Computed values

With r2SCAN, we obtain for Co₈Ni (No. 139) a nearest neighbours (Co–Co) of 2.48 Å and a nearest neighbours (Co–Ni) of 2.48 Å.
Calculations on TaV₂Ge₆ (No. 21) with r2SCAN yield a nearest neighbours (Ge–Ge) of 2.57 Å, a nearest neighbours (V–Ge) of 2.59 Å and a nearest neighbours (Ta–Ge) of 2.67 Å.